r2SCAN+rVV10 gives a free-standing (100) film of 2 cation layers cut from polar orthorhombic (Pca21) HfO2 (polar axis c, in-plane lattice relaxed, with areas as cut, bare) (remark: not checked against measurements; the film left that phase as it relaxed, and what it became depends on the search) an average cation Bader charge in cation layer 1 from the surface (averaged over both surfaces) of 2.58 e. RPBE on rescaled r2SCAN geometries predicts that N bound to the Ni vacancy in Ni3Si (#221) (N 5-fold coordinated to Ni, vacancy creation included, N from NH3 precursor giving off H2, Ni removed to its elemental phase) (remark: not checked against measurements) has a solution energy without ZPE correction of 3.69 eV and a solution energy including r2SCAN zero-point energy of 3.31 eV. rev-vdW-DF2//r2SCAN+rVV10 gives the etch reaction CaF2(s) + 2 NH3(g) → CaF2(NH3)2(g) of CaF2 bulk phase (Fm-3m) (remark: only r2SCAN+rVV10 has a lab check's verdict) an overall reaction energy, normalized per atom removed of 2.39 eV. PBEsol on r2SCAN geometries gives Mn diffusing by the vacancy mechanism in Ta2N (#162) (substitutional on the Ta site, paired with a Ta vacancy, chemical potentials limited by the elemental phases or spontaneous vacancy formation, competing compounds neglected) (remark: the same calculation in r2SCAN missed its lab check; diffusion in real samples may be far faster) a Q with thermal equilibrium vacancies (Ta-rich limit) of 5.53 eV and a Q with thermal equilibrium vacancies (N-rich limit) of 3.94 eV. LAK on r2SCAN geometries predicts that an O vacancy holding one H (charge 0; as H on metal; the missing O was bonded to 3 In; nearest metals In at 1.9 Å, In at 2.1 Å, Ga at 3.2 Å, In at 3.3 Å and In at 3.5 Å) in amorphous In-Ga oxide (In:Ga = 1:1) (remark: not checked against measurements; a learned potential made the glass; it may ionize in a larger cell; this form is never the stable one in HSE06) has an rms EPR linewidth ΔB_rms (whole pattern, In, Ga and H hyperfine structure) of 824.3 mT, a second-moment width √M_2 of the full In, Ga and H ESR hyperfine envelope omitting the nucleus with the largest share of M_2 of 16.3 mT and a fractional spin participation ratio in a supercell of approximately 180 atoms of 0.024. B2GP-PLYP-D3(BJ)//ωB97X-D3(BJ) predicts that ion-pair production in the gas phase (e + WSCl4 → WCl4⁺ + S⁻ + e) (remark: not checked against measurements) has a 0 K thermochemical limit for the reaction of 10.43 eV. r2SCAN molecular dynamics gives a PKA on the O sublattice of Si2N2O (sinoite structure, c < b < a, PKA bonded to 2 Si, 200-atom supercell, 0 K, recoil along [0.31 -1 -0.4], 80° from the direction to a bonded neighbor, impact parameter 0.8 Å with the N atom 4.1 Å ahead) (remark: this method missed its lab check in oxides) a threshold displacement energy for any permanent damage of 12.5 eV and a displacement threshold T_d for generating any Frenkel pair of 12.5 eV. TASK on r2SCAN geometries predicts that C-doped InP (F-43m, 6.25% of P sites substituted, 1.2×10²¹ cm⁻³) (ordered doping with neutral centers, lattice parameters constrained to undoped r2SCAN+rVV10 values, excluding spin-orbit coupling) (remark: not checked against measurements) has a doped-to-undoped band velocity ratio at the Fermi surface, corrected for supercell band folding of 0.97, a spectral weight of the unfolded band at the Fermi surface of 97 %, a fraction of the band's weight on carbon at the Fermi surface of 5.9 % and a host band weight on the substitution site before doping (at the Fermi surface) of 4.6 %. r2SCAN-D4/SMD//B3LYP-D4 gives neutral hydrolysis of the Si–C bond of the SiC or SiCO model cluster Si(OH)F2-CH2SiH3 in water (pure water, 3 explicit water molecules added, via the associative pathway) (remark: this method missed its lab check) a Gibbs free energy barrier at 25 °C (largest rise from the reactants or any preceding minimum) of 143.6 kJ mol⁻¹ and a base-10 logarithm of the per-bond Eyring rate (s⁻¹) in neat water at 25 °C of -12.4. r2SCAN+rVV10 predicts that a surface Si atom (bonded to Si and Ge, and to 2 F of the adsorbate; 0.6 Å below the adsorbate-free surface's top heavy atom) beside reacted ClF3 (split into Cl (on Si) and 3 × F (on Si)) on H-terminated Si0.5Ge0.5(100)-(2×1) (one H per dimer atom) (adsorbed at an areal density of 0.82/nm²) (remark: one random arrangement of the alloy; other products may be lower) has an internuclear distance of the silicon-silicon bond of 2.36 Å, a Si-Ge bond distance of 2.40 Å, a shortest surface–adsorbate Si–F distance of 1.61 Å and a maximum bond length r_max(Si–F_ads) of 1.62 Å. RPBE gives the Σ5 (210)[001] symmetric tilt grain boundary in bcc Fe (remark: the same calculation in r2SCAN missed its lab check) a specific grain boundary energy of 1.577 J/m2. r2SCAN+rVV10 predicts that the band of the antisymmetric C-H stretch of CH2 bonded to two C (one mode per cell) at the reacting site after the step O-H* + Ru(EtCp)(dmpd) → O-Ru(EtCp)* + Hdmpd (dmpd = 2,4-dimethylpentadienyl) on low-cristobalite SiO2(101) (single-silanol coverage: 4.9 nm⁻²) (in-plane cell area of 1.6 nm²) (remark: not checked against measurements; the product may have lower forms) has an IR intensity per cell with the field normal to the surface of 0.0 km/mol.